First-principles data

compound, space group, system, functional, remark, C_Q(⁹⁹Tc) [MHz]
monoclinic zirconium oxide, "P2_1/c, monoclinic", "technetium-for-zirconium substitution, charge +2, spin 1/2, about C1 symmetry, nucleus: Tc with 7 O at 1.81 to 2.34 Å, part of the defect and with the most spin", r2SCAN on HSE06 geometries, not checked against measurements, 60.8